First-principles data

gaseous InH(OMe), name: hydrido(methoxo)indium; binary-encounter-Bethe (BEB) theory on G0W0 levels//ωB97X-D3(BJ) (remark: not checked against measurements); total electron ionization cross section at 70 eV 10.0 Å²; total electron ionization cross section at 100 eV 9.91 Å²; total electron ionization cross section at 200 eV 8.18 Å²; total electron ionization cross section at 500 eV 5.02 Å²; total electron ionization cross section at 1000 eV 3.12 Å²
gaseous MgCp(CF3), name: (cyclopentadienyl)(trifluoromethyl)magnesium; binary-encounter-Bethe (BEB) theory on G0W0 levels//ωB97X-D3(BJ) (remark: not checked against measurements); total electron ionization cross section at 70 eV 18.6 Å²; total electron ionization cross section at 100 eV 18.5 Å²; total electron ionization cross section at 200 eV 15.3 Å²; total electron ionization cross section at 500 eV 9.34 Å²; total electron ionization cross section at 1000 eV 5.76 Å²
gaseous Rh(OMe)3, name: trimethoxorhodium; binary-encounter-Bethe (BEB) theory on G0W0 levels//ωB97X-D3(BJ) (remark: not checked against measurements); total electron ionization cross section at 70 eV 20.9 Å²; total electron ionization cross section at 100 eV 20.9 Å²; total electron ionization cross section at 200 eV 17.2 Å²; total electron ionization cross section at 500 eV 10.5 Å²; total electron ionization cross section at 1000 eV 6.44 Å²
gaseous GaMe2(iPr), name: isopropyldimethylgallium; binary-encounter-Bethe (BEB) theory on G0W0 levels//ωB97X-D3(BJ) (remark: not checked against measurements); total electron ionization cross section at 70 eV 19.0 Å²; total electron ionization cross section at 100 eV 18.4 Å²; total electron ionization cross section at 200 eV 14.6 Å²; total electron ionization cross section at 500 eV 8.74 Å²; total electron ionization cross section at 1000 eV 5.39 Å²
gaseous ScEt2(NH2), name: amidodiethylscandium; binary-encounter-Bethe (BEB) theory on G0W0 levels//ωB97X-D3(BJ) (remark: not checked against measurements); total electron ionization cross section at 70 eV 20.2 Å²; total electron ionization cross section at 100 eV 19.4 Å²; total electron ionization cross section at 200 eV 15.2 Å²; total electron ionization cross section at 500 eV 8.84 Å²; total electron ionization cross section at 1000 eV 5.34 Å²
gaseous GeH(GeH3), name: (germyl)hydridogermanium; binary-encounter-Bethe (BEB) theory on G0W0 levels//ωB97X-D3(BJ) (remark: not checked against measurements); total electron ionization cross section at 70 eV 9.67 Å²; total electron ionization cross section at 100 eV 8.72 Å²; total electron ionization cross section at 200 eV 6.20 Å²; total electron ionization cross section at 500 eV 3.34 Å²; total electron ionization cross section at 1000 eV 1.96 Å²
gaseous GeEt2, name: diethylgermanium; binary-encounter-Bethe (BEB) theory on G0W0 levels//ωB97X-D3(BJ) (remark: not checked against measurements); total electron ionization cross section at 70 eV 16.7 Å²; total electron ionization cross section at 100 eV 15.8 Å²; total electron ionization cross section at 200 eV 12.0 Å²; total electron ionization cross section at 500 eV 6.84 Å²; total electron ionization cross section at 1000 eV 4.09 Å²
gaseous RhCl(PF3), name: chloro(trifluorophosphine)rhodium; binary-encounter-Bethe (BEB) theory on G0W0 levels//ωB97X-D3(BJ) (remark: not checked against measurements; a ground state's spin is unsure); total electron ionization cross section at 70 eV 14.9 Å²; total electron ionization cross section at 100 eV 15.0 Å²; total electron ionization cross section at 200 eV 12.7 Å²; total electron ionization cross section at 500 eV 7.87 Å²; total electron ionization cross section at 1000 eV 4.89 Å²
gaseous HfCl3(NHtBu), name: (tert-butylamido)trichlorohafnium; binary-encounter-Bethe (BEB) theory on G0W0 levels//ωB97X-D3(BJ) (remark: not checked against measurements); total electron ionization cross section at 70 eV 28.0 Å²; total electron ionization cross section at 100 eV 27.0 Å²; total electron ionization cross section at 200 eV 21.2 Å²; total electron ionization cross section at 500 eV 12.3 Å²; total electron ionization cross section at 1000 eV 7.40 Å²
gaseous MnEt(CO)5, name: pentacarbonyl(ethyl)manganese; binary-encounter-Bethe (BEB) theory on Hartree-Fock orbitals with an ωB97M-V threshold (remark: not checked against measurements; its ionization threshold is unsure); total electron ionization cross section at 70 eV 20.9 Å²; total electron ionization cross section at 100 eV 21.5 Å²; total electron ionization cross section at 200 eV 18.5 Å²; total electron ionization cross section at 500 eV 11.7 Å²; total electron ionization cross section at 1000 eV 7.28 Å²
gaseous AlF, name: aluminium monofluoride; binary-encounter-Bethe (BEB) theory on G0W0 levels//ωB97X-D3(BJ) (remark: not checked against measurements); total electron ionization cross section at 70 eV 4.30 Å²; total electron ionization cross section at 100 eV 4.14 Å²; total electron ionization cross section at 200 eV 3.31 Å²; total electron ionization cross section at 500 eV 1.98 Å²; total electron ionization cross section at 1000 eV 1.22 Å²
gaseous InCl2(OH2), name: aquadichloroindium; binary-encounter-Bethe (BEB) theory on G0W0 levels//ωB97X-D3(BJ) (remark: not checked against measurements); total electron ionization cross section at 70 eV 13.7 Å²; total electron ionization cross section at 100 eV 13.4 Å²; total electron ionization cross section at 200 eV 10.8 Å²; total electron ionization cross section at 500 eV 6.45 Å²; total electron ionization cross section at 1000 eV 3.96 Å²